Computed values

## cubic NbRhGe (F-43m, No. 216), uniaxially strained by +1.5% along [110], zero transverse strain
DFT (r2SCAN) results
average distance from each atom to its closest neighbor: 2.577 Å
shortest bond length from Ge to its first coordination sphere: 2.578 Å
longest center-to-vertex distance in the Ge coordination polyhedron: 2.593 Å

## La3Tl3S3TeSe2 (Cm), +3.6% shear strain between [100] and [010]
DFT (r2SCAN) results
average distance from each atom to its closest neighbor: 3.026 Å
shortest bond length from S to its first coordination sphere: 2.855 Å
longest center-to-vertex distance in the S coordination polyhedron: 2.913 Å

## rhombohedral BaCO$_3$ (R3m, No. 160), (0001) biaxial strain, ε$_∥$ = +1%, ε$_⊥$ = 0
hybrid DFT (HSE06) results
average distance from each atom to its closest neighbor: 1.579 Å
shortest bond length from Ba to its first coordination sphere: 2.743 Å
longest center-to-vertex distance in the Ba coordination polyhedron: 2.903 Å

## BaMgAg2V2O8 (P-3), +2.25% uniaxial strain along [1-100], other dimensions held
hybrid DFT (HSE06) results
average distance from each atom to its closest neighbor: 1.909 Å
shortest bond length from V to its first coordination sphere: 1.662 Å
longest center-to-vertex distance in the V coordination polyhedron: 1.725 Å

## alpha-PbO$_2$, +2.4% shear deformation between [001] and [100]
DFT (r2SCAN) results
average distance from each atom to its closest neighbor: 2.137 Å
shortest bond length from O to its first coordination sphere: 2.129 Å
longest center-to-vertex distance in the O coordination polyhedron: 2.249 Å

## rhombohedral Lu$_2$ScBiO$_6$ (R3, No. 146)
DFT (r2SCAN) results
average distance from each atom to its closest neighbor: 2.159 Å
unit-cell edge length a: 5.658 Å
⟨d⟩ from the Sc site to its 3 NNs: 2.110 Å

## trigonal Ti$_2$NiAl$_3$ (P3m1, No. 156), same cell size and shape as Ti$_2$AgAl$_3$
DFT (r2SCAN) results
average distance from each atom to its closest neighbor: 2.708 Å
⟨d⟩ from the Ni site to its 12 NNs: 2.731 Å

## tetragonal TaCu$_2$Al (P4/mmm, No. 123), same cell size and shape as TaRh$_2$Al
DFT (r2SCAN) results
average distance from each atom to its closest neighbor: 2.624 Å
⟨d⟩ from the Cu site to its 13 NNs: 2.776 Å

## trigonal TiSTe (P-3m1, No. 164), (0001) biaxial strain, ε$_∥$ = -4.5%, ε$_⊥$ = 0
r2SCAN+rVV10 results
average distance from each atom to its closest neighbor: 2.565 Å
shortest bond length from S to its first coordination sphere: 2.418 Å
longest center-to-vertex distance in the S coordination polyhedron: 2.418 Å

## monoclinic Ba$_2$TcH$_7$ (Cm, No. 8), +2.25% shear deformation between [001] and [010]
DFT (PBEsol) results
average distance from each atom to its closest neighbor: 1.884 Å
shortest bond length from H to its first coordination sphere: 1.665 Å
longest center-to-vertex distance in the H coordination polyhedron: 1.970 Å

## monoclinic HfTiSe$_2$Te$_2$ (Pm, No. 6), same cell size and shape as HfZrSe$_2$Te$_2$
r2SCAN+D3(BJ) results
average distance from each atom to its closest neighbor: 2.681 Å
⟨d⟩ from the Ti site to its 6 NNs: 2.710 Å

## tetragonal Cu$_3$Ge (P4/mmm, No. 123), same cell size and shape as Pd$_3$Ge
DFT (r2SCAN) results
average distance from each atom to its closest neighbor: 2.722 Å
Cu-site bond distance averaged over the first neighbor shell: 2.819 Å

## orthorhombic K$_2$NaLiSSe (Pmm2, No. 25), (100) biaxial strain, ε$_∥$ = +1%, ε$_⊥$ = 0
DFT (r2SCAN) results
average distance from each atom to its closest neighbor: 2.923 Å
shortest bond length from K to its first coordination sphere: 3.274 Å
longest center-to-vertex distance in the K coordination polyhedron: 3.507 Å

## monoclinic CsRbH$_2$S$_2$ (Pm, No. 6), (100) biaxial strain, ε$_∥$ = +1.5%, ε$_⊥$ = 0
hybrid DFT (HSE06) results
average distance from each atom to its closest neighbor: 1.977 Å
shortest bond length from H to its first coordination sphere: 1.343 Å
longest center-to-vertex distance in the H coordination polyhedron: 1.344 Å

## orthorhombic Sn$_2$GeSi (Fmm2, No. 42), (100) biaxial strain, ε$_∥$ = -1.5%, ε$_⊥$ = 0
DFT (r2SCAN) results
average distance from each atom to its closest neighbor: 2.524 Å
shortest bond length from Si to its first coordination sphere: 2.453 Å
longest center-to-vertex distance in the Si coordination polyhedron: 2.596 Å

## orthorhombic MnCo (Pmmn, No. 59), same cell size and shape as MnIr
DFT (PBEsol) results
average distance from each atom to its closest neighbor: 2.548 Å
⟨d⟩ from the Co site to its 12 NNs: 2.595 Å

## orthorhombic Cs$_2$Pd$_3$Se$_4$ (Fmmm, No. 69), same cell size and shape as Cs$_2$Ni$_3$Se$_4$
hybrid DFT (HSE06) results
average distance from each atom to its closest neighbor: 2.697 Å
⟨d⟩ from the Pd site to its 4 NNs: 2.442 Å

## tetragonal Ta$_2$MoLi (P4/mmm, No. 123), same cell size and shape as Ta$_2$MoZn
DFT (r2SCAN) results
average distance from each atom to its closest neighbor: 2.765 Å
⟨d⟩ from the Li site to its 14 NNs: 2.959 Å

## rhombohedral MgCd$_3$S$_4$ (R3m, No. 160), (10-10) biaxial strain, ε$_∥$ = -4.5%, ε$_⊥$ = 0
hybrid DFT (HSE06) results
average distance from each atom to its closest neighbor: 2.434 Å
shortest bond length from Mg to its first coordination sphere: 2.369 Å
longest center-to-vertex distance in the Mg coordination polyhedron: 2.419 Å

## rhombohedral InGa$_5$Sb$_6$ (R3, No. 146), (0001) biaxial strain, ε$_∥$ = +2%, ε$_⊥$ = 0
DFT (r2SCAN) results
average distance from each atom to its closest neighbor: 2.699 Å
shortest bond length from In to its first coordination sphere: 2.823 Å
longest center-to-vertex distance in the In coordination polyhedron: 2.842 Å

## hexagonal FrLaS$_2$ (P6$_3$/mmc, No. 194), same cell size and shape as FrLuS$_2$
DFT (r2SCAN) results
average distance from each atom to its closest neighbor: 2.966 Å
⟨d⟩ from the La site to its 6 NNs: 2.822 Å

## CaCdCu4O6 (Pmm2), -1.5% biaxial strain in the (100) plane
DFT (r2SCAN) results
remark: doubtful: two programs disagree under PBEsol
average distance from each atom to its closest neighbor: 1.926 Å
shortest bond length from Cu to its first coordination sphere: 1.855 Å

## orthorhombic Sr$_2$Cu$_2$Al (Immm, No. 71), same cell size and shape as Sr$_2$Zn$_2$Al
DFT (PBEsol) results
average distance from each atom to its closest neighbor: 2.846 Å
⟨d⟩ from the Cu site to its 10 NNs: 3.086 Å

## trigonal Mg$_2$Hg$_3$Zn$_3$Se$_8$ (P3m1, No. 156), same cell size and shape as Mg$_2$Hg$_3$Zn$_3$S$_8$
DFT (r2SCAN) results
average distance from each atom to its closest neighbor: 2.423 Å
⟨d⟩ from the Se site to its 4 NNs: 2.456 Å